| compound | system | functional | remark | result |
|---|---|---|---|---|
| free-standing (001) slab of polar orthorhombic (Pca21) ZrO2 with 4 cation layers | polar axis c, with 2 H2O taken up on each face and 1 × (H⁺ taken off on the positive face and H⁺ added on the negative face) per 27 Å² cell | r²SCAN on r²SCAN+rVV10 geometries | not checked against measurements; sensitive to the arrangement of H | vacuum level offset ΔE_vac (positive polar face minus negative polar face) 0.38 eV |
| isolated system of one neutral silicon atom and one neutral tellurium atom | lowest electronic state found, the interaction energy over the bare nuclei's repulsion | scalar-relativistic r²SCAN | not checked against measurements | Coulomb screening function at an internuclear distance of 0.6 Å 0.0462; Coulomb screening function at an internuclear distance of 0.7 Å 0.0329; Coulomb screening function at an internuclear distance of 0.8 Å 0.0230; Coulomb screening function at an internuclear distance of 0.9 Å 0.0162; Coulomb screening function at an internuclear distance of 1 Å 0.0117; Coulomb screening function at an internuclear distance of 1.1 Å 0.00864 |